With DFT-r2SCAN, we obtain for Ti3NbC2N2 in R-3m, No. 166 a volume per atom of 10.1 Å³ per atom. Calculations on Ag3Mg7Al2Te12 in I-42m, No. 121 with DFT-r2SCAN yield an elastic shear modulus of 9 GPa and a Young modulus of 26 GPa. Calculations on MgTiN2 in Fd-3m, No. 227 (ion: Cu, by: interstitial, directions: 1) with HSE06 (on a learned potential's structures, which DFT didn't relax again where its forces were small, with any size correction from that potential's own relaxations, and in HSE06's lattice) yield a HSE06-calculated migration energy E_m of Cu_i along the easiest route of 1.72 eV. With r2SCAN+U+rVV10, we obtain for a (101)-oriented surface of α-copper metavanadate an E_surf of 0.86 J/m^2. Calculations on InAlSe2 in C2/c, No. 15 with DFT-r2SCAN yield a volume per atom of 28.9 Å³ per atom. Calculations on a He_i center in ScTa3N6 in C2/m, No. 12 with DFT-r2SCAN yield a single-atom helium binding energy in the host of -0.10 eV, a ΔV_rel(He_i) of -0.1 Å3 and a change in total magnetic moment of the cell on adding one He atom of 0.00 μB. With r2SCAN+rVV10, we obtain for Ra(NO3)2 in P-1 a bulk modulus B of 22 GPa. With DFT-r2SCAN, we obtain for Sc2CoGe6 in Amm2 a volume per atom of 17.5 Å³ per atom. With DFT-r2SCAN, we obtain for tin tungstate in P2_1/c, No. 14 a calculated E_gap of 2.45 eV. Experiment gives SnWO4 (β, cubic, P213) a band gap of 2.6 eV. With DFT-PBEsol, we obtain for KSr2VO5 in I4/mcm, No. 140 a volume per atom of 15.2 Å³ per atom. With DFT-HSE06, we obtain for Ga3BAs4 in I-42m, No. 121 a calculated direct gap E_g^dir of 1.64 eV and a calculated E_gap with SO coupling of 1.48 eV. Calculations on GdBi4CrGe6Te15 in P3, No. 143 with r2SCAN+rVV10 (remark: the magnetic order is undecided) yield a magnetic moment of 0.37 μB/atom. Calculations on a (110)-oriented surface of BaSnAs2 in I-42d, No. 122 with r2SCAN+rVV10 yield a valence band maximum below the vacuum level of 3.97 eV. Calculations on a (10-13)-oriented surface of dinickel germanide in P6_3/mmc, No. 194 (no spin) with DFT-r2SCAN yield a WF of 4.69 eV. With DFT-r2SCAN, we obtain for LiMnN in P4/mmm, No. 123 a magnetic moment of 0.00 μB/atom. Calculations on Cs2Mn4Se5 in I4/m with r2SCAN+rVV10 yield a largest site-resolved magnetic moment of 4.12 μB, a net magnetization of 0.00 T and a magnetic energy difference ΔE = E_other − E_FM (lowest-energy other order) of -271 meV per magnetic atom.